When a polar o-phase (Pca21) ZrO<sub>2</sub> (001) film with 6 layers of metal ions and vacuum on both sides (polar axis along c, N substituted for O on the positive face and F for O on the negative face, 1 of each per 27 Å² cell) is calculated with r²SCAN+rVV10 (remark: not checked against measurements), the γ<sub>surf</sub> (mean of both faces, relative to the crystal and free HF and NH3 and H2O at 0 K) is 2.42 J/m2, the energy relative to the bulk monoclinic (P21/c) phase and free HF and NH3 and H2O at 0 K is 706.6 meV per cation, the E<sub>rel</sub> of the parent crystal (reference: bulk monoclinic P21/c) is 34.8 meV per cation and the E<sub>vac</sub> at the face with positive polarisation charge referenced to E<sub>vac</sub> at the face with negative polarisation charge is 0.48 eV. We ran r²SCAN on r²SCAN+rVV10 geometries on a free-standing (110) film of 6 cation layers cut from tetragonal (P42/nmc) HfO2 (indexed on a 3.6 × 3.6 × 5.2 Å cell, at +3% biaxial strain, bare, held to its symmetry) (remark: not checked against measurements; keeps its phase only while its symmetry is held) and found that its γ<sub>surf</sub> (mean of both faces, relative to the equally strained crystal) is 2.20 J/m2, its energy relative to the unstrained bulk monoclinic (P21/c) phase is 839.4 meV per cation and its absolute vacuum-level difference between the two surfaces is 0.00 eV. We ran HSE06 on r²SCAN+rVV10 geometries on a freestanding Hf<sub>0.5</sub>Zr<sub>0.5</sub>O<sub>2</sub> membrane with (001) faces and 4 cation layers, derived from the monoclinic P21/c polymorph (interleaved Hf and Zr planes, each face modified by 2 replacement(s) of one O with 2 F per 27 Å² cell) (remark: not checked against measurements) and found that its γ<sub>surf</sub> (mean of both faces, relative to the crystal and free HF and H2O at 0 K) is -0.98 J/m2, its energy with respect to the bulk monoclinic (P21/c) phase and isolated HF and H<sub>2</sub>O molecules at 0 K is -408.7 meV per cation, its E<sub>rel</sub> of the parent crystal (reference: bulk monoclinic P21/c) is 0.1 meV per cation, its substitution energy per O replaced with 2 F, relative to the clean slab, with HF as reactant and H<sub>2</sub>O as by-product (negative if exothermic) is -2.075 eV, its absolute vacuum-level difference between the two surfaces is 0.03 eV and its ΔIP vs. bare film (bulk VBM reference, mean of both surfaces) is 1.86 eV.